tetragonal SrTiO3(001) (SrO termination), clean at the outset, carrying 0.8 adsorbed HF per nm², lateral cell area of 1.21 nm²; r2SCAN+rVV10; VBM of the upper half of the slab vs. vacuum: -4.65 eV; conduction band minimum of the slab's upper half relative to vacuum: -2.15 eV
GaN(10-10) with 4.1 × 10¹⁴ OH cm⁻² replaced by Cl, starting from one OH per top Ga and one H per top N, lateral cell area of 0.99 nm²; HSE06//r2SCAN+rVV10; VBM of the upper half of the slab vs. vacuum: -8.03 eV; conduction band minimum of the slab's upper half relative to vacuum: -4.19 eV